Calculated properties

When the point defect Al_{Pt} in LaPtAs in P6₃/mmc (1/8 substitution) is calculated with DFT-HSE06, the ΔE_sub is 2.22 eV. We ran DFT-r2SCAN on the point defect Al_{Ni} in LaNi₂Ag₃ in P6/mmm (1/12 substitution) and found that its ΔE_sub is -0.78 eV. We ran PET-OMat-S (machine-learned potential) on P substituting for Se in a sheet of PtTa2S4Se2 (1 in 10) and found that its ΔE_sub is 1.22 eV. When the point defect Be_{Co} in Co₂B in I4/mcm (1/16 substitution) is calculated with SevenNet-l3i5 (machine-learned potential), the ΔE_sub is -0.07 eV. When the point defect As_{Si} in Ti₂VSi₂ in P4/mbm (1/12 substitution) is calculated with DFT-PBEsol, the ΔE_sub is -0.14 eV. When the point defect Ag_{Pt} in Rh₂Pt in P-3m1 (1/9 substitution) is calculated with DFT-PBEsol, the ΔE_sub is 0.82 eV. We ran DFT-HSE06 on Au substituting for Pd (site 1 of 4) in Pd13Al9 in P-3m1 (1 in 26) and found that its ΔE_sub is 0.57 eV. We ran DFT (LDA) on Al substituting for Zn (site 5 of 6) in Cd2Zn6S5Te3 in P3m1 (1 in 18) (remark: doubtful: it includes the strain energy of another functional's geometry) and found that its ΔE_sub is 0.68 eV. When the point defect Mg_{In} in Au₂InAl₃ in P-4m2 (1/4 substitution) is calculated with r2SCAN+D3(BJ) (remark: doubtful: it includes the strain energy of another functional's geometry), the ΔE_sub is -0.49 eV. We ran MACE-MPA-0 (machine-learned potential) on the point defect Zn_{Cu} in TaIrCu₄ in F-43m (1/16 substitution) and found that its ΔE_sub is -0.19 eV. When the point defect Ag_{Sb} (3-fold site) in Sb₄Te₃ in R-3m (1/16 substitution) is calculated with TM (remark: doubtful: it includes the strain energy of another functional's geometry), the ΔE_sub is 0.99 eV. We ran DFT-PBEsol on the point defect Nb_{Lu} in zircon-type LuVO₄ (1/6 substitution) and found that its ΔE_sub is 4.46 eV.